Computed values

Bi2ZnO4 in C2/m, positive charge carriers (holes) | r²SCAN + spin-orbit coupling | thermopower S with 1e+18 carriers/cm³ at 900 K: 701 uV/K | thermopower S with 1e+19 carriers/cm³ at 900 K: 504 uV/K | thermopower S with 1e+20 carriers/cm³ at 900 K: 313 uV/K | thermopower S with 1e+21 carriers/cm³ at 900 K: 168 uV/K
SbS in P-3m1, positive charge carriers (holes) | r²SCAN + spin-orbit coupling (remark: The undoped crystal's own electrons and holes change the coefficient by 10 μV/K or more up to 10²⁰ per cm³ at 300 K, up to 10²⁰ at 600 K and up to 10²⁰ at 900 K, and the second set's often at heavier doping and lower temperature too. Those values, of which some even have their sign reversed, hang on the gap, and on giving electrons and holes the same relaxation time. r2SCAN usually makes a gap too narrow. HSE06 gives these bands a gap of 0.05 eV) | thermopower S with 1e+18 carriers/cm³ at 900 K: -23 uV/K | thermopower S with 1e+19 carriers/cm³ at 900 K: -21 uV/K | thermopower S with 1e+20 carriers/cm³ at 900 K: 4 uV/K | thermopower S with 1e+21 carriers/cm³ at 900 K: 56 uV/K
KNO2 in Cm, positive charge carriers (holes) | r²SCAN + spin-orbit coupling | thermopower S with 1e+18 carriers/cm³ at 900 K: 847 uV/K | thermopower S with 1e+19 carriers/cm³ at 900 K: 649 uV/K | thermopower S with 1e+20 carriers/cm³ at 900 K: 450 uV/K | thermopower S with 1e+21 carriers/cm³ at 900 K: 253 uV/K
SeS in P1, positive charge carriers (holes) | HSE06 + spin-orbit coupling | thermopower S with 1e+18 carriers/cm³ at 900 K: 704 uV/K | thermopower S with 1e+19 carriers/cm³ at 900 K: 505 uV/K | thermopower S with 1e+20 carriers/cm³ at 900 K: 309 uV/K | thermopower S with 1e+21 carriers/cm³ at 900 K: 127 uV/K